HSE06 hybrid DFT predicts that the (10-10) surface plane of Co3Zn (space group No. 166) (5.8 Å thick layer) has a WF of 4.15 eV.

HSE06 hybrid DFT gives PbBi2O6 (space group No. 162) a theoretical band gap E_g of 1.48 eV. In the lab, PbBi2O6 (P-31m) shows an optical gap of 1.92 eV (PbSb2O6 type, diffuse reflectance).

TM predicts that the (001) surface plane of ScIrAl2 (space group No. 63) (14.0 Å thick layer) has an average DOS within approximately ±0.2 eV of the Fermi level of 0.540 states/eV per atom.

r2SCAN meta-GGA gives Sc3In3Ga2N8 (space group No. 10) a lattice parameter along the a axis of 5.481 angstrom, a b-axis lattice constant of 6.374 angstrom and a length of lattice vector c of 5.546 angstrom.

HSE06 hybrid DFT predicts that a neutral vacant Al site (site 3 of 3) in Ba2Ag3InAl4 (space group No. 115) (30 atoms/cell) has an average DOS within approximately ±0.4 eV of the Fermi level of 0.459 states/eV per atom.

HSE06 hybrid DFT gives the neutral Mg self-interstitial in MgAuF5 (space group No. 2) (28 atoms/cell) a theoretical HOMO-LUMO energy gap ΔE_HL of 2.014 eV.

DFT-LDA gives YbPdPb (space group No. 189) an average DOS within approximately ±0.4 eV of the Fermi level of 0.459 states/eV per atom.

DFT (PBEsol) predicts that RuPt8 (space group No. 139) (remark: doubtful: the cells may be in different spin or electronic states, so their differences needn't come from the stated change) has a volume of 14.8 A^3/atom.

HSE06 hybrid DFT predicts that Pb replacing Al (next to 7 Al, 3 Ir and 1 Ti) in TiIr2Al8 (space group No. 71) (doped with 6.25% lead) (remark: doubtful: the average over energy may be far from the value at the Fermi level itself, and can even change the other way) has an average DOS within approximately ±0.4 eV of the Fermi level of 0.187 states/eV per atom.

r2SCAN meta-GGA gives a (110)-oriented film of VIrCuGa (~10 Å thick, outermost Cu replaced by Ag) an average DOS within approximately ±0.2 eV of the Fermi level of 0.430 states/eV per atom, a spin polarization near E_F of -48.68 % and a maximum local spin moment of 1.686 μ_B.

HSE06 hybrid DFT predicts that a sheet of VSnSe4 has a maximum local spin moment of 1.613 μ_B.

HISS predicts that the (001) surface plane of Ti4MoN4 (space group No. 87) (8.4 Å thick layer) has a theoretical band gap E_g of 0.00 eV.

r2SCAN meta-GGA predicts that the (100) surface of Sc5GeSe5 (space group C2/m) (11.4 Å film) has an average nearest-neighbour interatomic distance of 2.649 angstrom, a separation of the film's two opposite outermost atomic planes of 10.01 angstrom and a minimum distance between any two atoms of 2.563 angstrom.

HISS gives a neutral vacant Ti site in TiV2Sn (space group No. 131) (32 atoms/cell) an average DOS within approximately ±0.4 eV of the Fermi level of 0.711 states/eV per atom.

r2SCAN meta-GGA predicts that Au2AsPO8 (space group No. 5) (remark: doubtful) has a direction-averaged hole mass m_h (harmonic mean) of 2.517 m0.

r2SCAN meta-GGA predicts that a neutral Al-on-Nb antisite (14-fold site) in Nb3Ru4Al (space group No. 123) (32-site supercell, all Δμ = 0 relative to the elemental phases) has an E_f of -1.66 eV.